DFT results

ferroelectric orthorhombic HfO2, Sc at the Hf position neighboring N at the O position, charge +3, spin 1/2, on the O site with 3 Hf at a mean 2.10 Å, about C1 symmetry, nucleus: O with 1 N at 1.35 Å, 1 Sc at 2.27 Å and 2 Hf at 2.30 to 2.43 Å, 1.35 Å from the atom with the most spin by PBEsol on HSE06 geometries (remark: the electron may be partly the host's own) → isotropic part of the ¹⁷O hyperfine tensor -10.4 MHz, anisotropic part b of the ¹⁷O hyperfine interaction (A∥ = a_iso + 2b) -25.8 MHz, ¹⁷O quadrupole coupling constant -11.6 MHz, net unpaired spin inside the atomic Voronoi polyhedron 0.150 electrons
θ-Al2O3, O vacancy neighboring N at the O position, charge 0, spin 1/2, on the O site with 3 Al at a mean 1.83 Å and the O site with 4 Al at a mean 1.93 Å, about Cs symmetry, nucleus: O with 3 Al at 1.76 to 1.89 Å, 3.43 Å from the atom with the most spin, mean of 2 alike by hybrid DFT (HSE06) (remark: this charge is never the stable one) → isotropic part of the ¹⁷O hyperfine tensor -11.0 MHz, anisotropic part b of the ¹⁷O hyperfine interaction (A∥ = a_iso + 2b) -2.04 MHz, ¹⁷O quadrupole coupling constant 3.56 MHz, EFG asymmetry parameter η 0.10, net unpaired spin inside the atomic Voronoi polyhedron 0.018 electrons, s-orbital spin population in the atom's PAW sphere 0.001 electrons